crystal  system  theory  remark  spin-up minus spin-down s-electron count in the atomic PAW sphere [electrons]  atomic p spin population (PAW sphere) [electrons]  spin-up minus spin-down d occupation in the atom's PAW sphere [electrons]
a-InGaZnO4 (cooling rate 270 K/ps)  In atom (neighbours O at 2.07, 2.08, 2.15 and 2.17 Å; nearest metal Zn at 2.91 Å; 4.4 Å from the defect) at an O vacancy (charge +1; the missing O was bonded to 2 In and 1 Ga; nearest metals In at 2.0 Å, In at 2.1 Å, Ga at 2.3 Å, Ga at 3.5 Å and In at 3.8 Å)  r²SCAN  a learned potential made the glass; this form is never the stable one in HSE06  0.006  0.002  0.000